{"compound": "tetragonal Co3Ga2V", "space_group": "P4/mmm, no. 123", "system": "(110) face, t_film = 5.7 Å", "method": "GGA-PBEsol", "D(E) averaged from about 0.2 eV below to about 0.2 eV above EF [states/eV per atom]": 0.851, "spin polarization ratio near the Fermi energy [%]": -34.61, "highest spin magnetic moment among all atomic sites [μB]": 1.103}
{"compound": "wolframite-type MgMoO4", "space_group": "P2/c", "system": "Si substituting for O (next to 1 Mg and 2 Mo), 1 in 16", "method": "HSE", "remark": "doubtful: two programs disagree under PBEsol", "highest spin magnetic moment among all atomic sites [μB]": 0.555}
{"compound": "hexagonal CaF2", "space_group": "P-62m, no. 189", "system": "point defect Vac_F^{×} (4-fold site), 54 atoms per supercell", "method": "r²SCAN", "total spin magnetic moment of the cell [μB]": 1, "highest spin magnetic moment among all atomic sites [μB]": 0.058}
{"compound": "tetragonal Cu2Ni5Ti", "space_group": "I4/mmm, no. 139", "system": "(100) face, t_film = 9.0 Å", "method": "r²SCAN", "mean nearest-neighbour distance [Å]": 2.443, "film thickness measured between the outermost atomic centers [Å]": 7.193, "shortest interatomic distance [Å]": 2.398}
{"compound": "tetragonal Hf2Rh3Ti", "space_group": "P4/mmm, no. 123", "method": "GGA-PBEsol", "bulk modulus K [GPa]": 197}
{"compound": "Cu2CdSnSSe3", "space_group": "Cm", "system": "I substituting for Se (site 2 of 2), 1 in 12", "method": "HSE", "remark": "doubtful: it includes the strain energy of another functional's geometry", "substitutional energy [eV]": 1.2}
{"compound": "monoclinic Mo3N2", "space_group": "C2/c, no. 15", "method": "GGA-PBEsol", "D(E) averaged from about 0.4 eV below to about 0.4 eV above EF [states/eV per atom]": 0.578}
{"compound": "Sc3TiIr4", "space_group": "P4/mmm", "system": "neutral Ti vacancy, 32-atom cell", "method": "vdW-DF2", "D(E) averaged from about 0.4 eV below to about 0.4 eV above EF [states/eV per atom]": 0.381}